At the r2SCAN+rVV10 level, Ba6PtSb2N [P21/c] shows an E$_f$ of -0.99 eV atom⁻¹.
According to r2SCAN+U, Cr1 Cs2 O10 P3 [P2$_1$/c] has an E$_f$ of -2.55 eV atom⁻¹.
According to r²SCAN, Hf5 Si3 [P6$_3$/mcm] has an E$_f$ of -0.79 eV atom⁻¹. Measurements on it find a formation enthalpy of -559 kJ/mol (298 K).
At the r²SCAN level, Pd1 Se1 Sn1 [P2$_1$3] shows an E$_f$ of -0.51 eV atom⁻¹.
At the r²SCAN level, Au1 Ga1 Sc2 [P4/mmm] shows an E$_f$ of -0.75 eV atom⁻¹.
According to r²SCAN, Fe2 Pt1 W1 [P4/mmm] has an E$_f$ of 0.01 eV atom⁻¹.
According to r2SCAN+U, Bi2 Cu1 Mn1 O6 [C2/m] has an E$_f$ of -1.36 eV atom⁻¹.
At the r²SCAN level, WMoCr4 [F-43m] shows an E$_f$ of 0.29 eV atom⁻¹.
At the r²SCAN level, Ba5 Si6 [Cmmm] shows an E$_f$ of -0.51 eV atom⁻¹.
According to r2SCAN+rVV10, F8 Np1 Sn2 [C2/m] has an E$_f$ of -3.13 eV atom⁻¹.
At the r2SCAN+rVV10 level, K2 Rb3 S6 U1 [C2/m] shows an E$_f$ of -1.38 eV atom⁻¹.
According to r2SCAN+rVV10, Ce2 K3 Se6 Y1 [C2/m] has an E$_f$ of -2.04 eV atom⁻¹.
At the r2SCAN+rVV10 level, Ge1 O4 Pd1 [C2/m] shows an E$_f$ of -1.11 eV atom⁻¹.
According to r²SCAN, Ca1 Co1 N1 [P4/mmm] has an E$_f$ of -0.69 eV atom⁻¹.
According to r2SCAN+rVV10, Cs2HgSiCl6 [Fm-3m] has an E$_f$ of -1.61 eV atom⁻¹.
At the r2SCAN+rVV10 level, Cl6 Ho1 Sr1 Tl1 [P$\bar{3}$1c] shows an E$_f$ of -2.42 eV atom⁻¹.